Computed values

Hg3Zn3Se2Te4 in Pmm2, #25, neutral zinc-on-mercury antisite (Zn_Hg) (site 2 of 3), 24-atom simulation cell; HSE; calculated widest gap near the Fermi level: 0.785 eV; calculated gap between filled and empty levels: 0.785 eV
YCoAl5 in P4/mmm; WC; density of states within about 0.4 eV of the Fermi level: 0.314 states/eV per atom